DFT results

formula; space group; theory; result
Ca5Au4Bi; P4/mmm; DFT (r2SCAN); "mean Bader charge (Ca) 1.38 e; mean Bader charge (Au) -1.42 e; mean Bader charge (Bi) -1.22 e"
GaPO3S; P1; DFT (r2SCAN); "mean Bader charge (Ga) 1.86 e; mean Bader charge (P) 3.46 e; mean Bader charge (O) -1.49 e; mean Bader charge (S) -0.85 e"
La2YCBi; P4/mmm, no. 123; r2SCAN+rVV10; "mean Bader charge (La) 1.27 e; mean Bader charge (Y) 1.50 e; mean Bader charge (C) -2.16 e; mean Bader charge (Bi) -1.88 e"
La4IrPtAg2 intermetallic; P2/m, no. 10; DFT (r2SCAN); "mean Bader charge (La) 1.45 e; mean Bader charge (Ir) -1.92 e; mean Bader charge (Pt) -1.76 e; mean Bader charge (Ag) -1.05 e"